diamond cubic silicon in Fd-3m, interstitial niobium (Nb_i), charge +1, spin 1, about C3v symmetry, nucleus: Si with 4 Si at 2.33 to 2.46 Å and 1 Nb at 2.44 Å, 2.44 Å from the atom with the most spin
functional: r2SCAN on HSE06 geometries
remark: sensitive to the k-mesh
net unpaired spin inside the atomic Voronoi polyhedron: 0.036 electrons